low-density amorphous InGaZnO4 (4.75 g/cm³), O atom (bonded to 3 In; 3.23 Å from the defect) at an O vacancy holding one H (charge -1; as H on metal; the missing O was bonded to 2 In, 1 Ga and 1 Zn; nearest metals Zn at 2.1 Å, Ga at 2.2 Å, In at 2.6 Å, Ga at 3.2 Å and In at 3.2 Å)
functional: LAK on r²SCAN geometries
remark: such values missed their lab check; a learned potential made the glass; it may ionize in a larger cell; metals trap two of the electrons, and in HSE06 such forms are almost never as stable as charge +1; includes a lasting rearrangement of the glass
NQCC C_Q for ¹⁷O: 4.56 MHz